Simulation summary

Nb6WAl [Pm-3], neutral W vacancy, 32-atom cell by r2SCAN+D3(BJ) => mean density of states in a window of roughly ±0.4 eV centred on EF 0.891 states/eV per atom
intermetallic TaAu4 [C2/m, No. 12], neutral Au antisite on the Ta site (Au_{Ta}), 30-atom host supercell by PBEsol => mean density of states in a window of roughly ±0.4 eV centred on EF 0.506 states/eV per atom
intermetallic Ba2Pd3In [R-3m, No. 166], neutral Pd vacancy (V_{Pd}), 24-atom host supercell by r2SCAN+SOC => mean density of states in a window of roughly ±0.4 eV centred on EF 0.559 states/eV per atom
intermetallic YPd3Ga4 [P4/mmm, No. 123] by r2SCAN => mean density of states in a window of roughly ±0.4 eV centred on EF 0.452 states/eV per atom
intermetallic Y4PdAg2Ga [R-3m, No. 166], In dopant on a Ga site (In_{Ga}), on 1 of 4 sublattice sites by HSE06 => mean density of states in a window of roughly ±0.4 eV centred on EF 0.526 states/eV per atom
Ni3Au2CuSn6 [P-31m], neutral Ni-on-Au antisite, 36-atom cell by r2SCAN => mean density of states in a window of roughly ±0.4 eV centred on EF 0.418 states/eV per atom
niobium carbide Nb3C2 [R-3c, No. 167], neutral native Nb interstitial (Nb_{i}), 40-atom host supercell by r2SCAN+SOC => mean density of states in a window of roughly ±0.4 eV centred on EF 0.402 states/eV per atom
Sn6Si5C [Cm], P substituting for Si (site 5 of 5), 1 in 15 by r2SCAN => mean density of states in a window of roughly ±0.4 eV centred on EF 0.151 states/eV per atom